Fe3Co2 [I4/mmm, no. 139] | r²SCAN | ΔH_f: -0.2 eV per atom